Calculated properties

At the HSE12 level, monoclinic Ta3SBr7 in Cm, no. 8 (uniaxial strain ε = +3% along [010]) shows an onset of strong absorption (10 per μm) of 1.995 eV, a reflectance at 589 nm of 25.08 %, a refractive index at 589 nm of 2.760, an extinction coefficient at 589 nm of 0.774, a refractive index at 193 nm of 2.343 and an extinction coefficient at 193 nm of 0.761.

According to rMS-RPBEl, hexagonal Ti6NiS2 in P-62m, no. 189 (remark: doubtful: it includes the strain energy of another functional's geometry) has a formation energy of -0.8 eV/atom.

At the PBEsol+DMFT level, monoclinic Sc3CrN4 in P2/c, no. 13 (at the lattice parameters of Sc3MoN4) shows a largest lasting moment of a d shell in the paramagnet of 2.853 μB and a largest instantaneous moment of a d shell of 3.090 μB.

At the r2SCAN+rVV10 level, rhombohedral SbScO3 in R3m, no. 160 shows a mean electron effective mass of 0.60 m_e.